First-principles data

DFT (r2SCAN) predicts that full-Heusler Ni2ZrIn has a total magnetic moment per atom of 0.0 μ_B/atom.
r2SCAN+U gives As2 Fe3 Li5 O10 (space group P1) a cell volume per atom of 9 A^3/atom.
r2SCAN, from the Fermi surface gives tetragonal Mo2B (space group I4/mcm) an average plasma frequency of 5.77 eV.
HSE06, on the structure from r2SCAN+rVV10 gives Sb1 Si1 Te3 (space group R-3) a high-frequency dielectric constant (HSE06) of 14.87.
DFT (r2SCAN) predicts that Ce1 Hg1 Pd1 (space group P-62m) has a calculated density of 10.69 g cm⁻³, an energy relative to competing phases of -22 meV per atom, an E_coh per atom of 3.56 eV atom⁻¹ and a total density of states (TDOS) at EF of 0.88 per eV per atom.
DFT (r2SCAN) gives Gd2O3 (space group Ia-3) a heat of formation of -3.7 eV atom⁻¹. As measured, it has a formation enthalpy of -1819.6 kJ/mol (298.15 K).
AMSET without the carriers' screening of phonons (r2SCAN's bands fitted to HSE06's, with spin-orbit coupling) gives Ca1 Ge1 Te2 (space group R-3m) (temperature: 300, bands: hse06, carriers: electrons, doping: 19) an AMSET thermopower at n = 10¹⁹ cm⁻³ and T = 300 K of -190 μV K⁻¹, a peak n-type thermoelectric power factor S²σ at room temperature from AMSET of 6.3 μW/(cm K²), a peak n-type thermoelectric power factor S²σ at room temperature along the most favorable axis, from AMSET of 8.3 μW/(cm K²), an AMSET n-type PF_best/PF_worst at room temperature and the optimal doping for the best axis of 3.9 and a zT_max (n-type, 300 K, assumed κ_lat) of 0.13.
AMSET without the carriers' screening of phonons (r2SCAN's bands fitted to HSE06's, with spin-orbit coupling) gives Sb2Te3 (antimony telluride) (space group Pnma) an AMSET-predicted Seebeck coefficient α at nh = 10¹⁹ cm⁻³ and T = 600 K of 384 μV K⁻¹, an inverse hole lifetime due to polar phonons in the impurity-free crystal at 600 K of 145.4 per ps and a relative contribution of polar optical phonons to hole scattering in the pure crystal at 600 K of 81 %.